GB diffusion of In in the Σ5 (210)[001] symmetric tilt GB of fcc Ir | DFT (PBEsol) (remark: the same calculation in r2SCAN missed its lab check) | segregation energy referenced to the solute's lowest-energy site in bulk Ir (negative values favor segregation) -1.18 eV